Calculated properties

| Crystal | Symmetry | Method | Lowest optical phonon frequency at Γ (imaginary shown as negative) [cm⁻¹] |
|---|---|---|---|
| MgAlGaSnAs4 | I-4 | HSE06 hybrid DFT | 76.98 |
| Rb2NaInF6 | I4/m | DFT-LDA | 42.98 |